Simulation summary

Crystal, Symmetry, Case, Method, Result
rhombohedral ordered Mg0.2Cd0.2Zn0.6S, "R3m, No. 160", -1% isotropic strain within the (0001) plane, r2SCAN, lattice constant a 3.865 Å; lattice constant c 48.66 Å; density 3.902 g/cm³; mean distance to the nearest neighbour 2.365 Å; shortest distance from Zn to its first shell of neighbours 2.327 Å; longest distance from Zn to its first shell of neighbours 2.358 Å
SiGe5Sb8, Cc, -, PBEsol, lowest optical phonon at the zone centre (negative if imaginary) 15.91 cm⁻¹
monoclinic Cu2Al2S3O, "Pm, No. 6", -, HSE06, calculated band gap 1.78 eV
tetragonal BaAuAlGe2, "I4mm, No. 107", -, HSE06, energy of formation -0.48 eV/atom